At the DFT-r2SCAN level, cubic MgSc (Pm-3m) (at the lattice parameters of MgEr) (remark: without LO-TO splitting) shows a maximum zone-center phonon frequency (no LO-TO splitting) of 221 cm-1.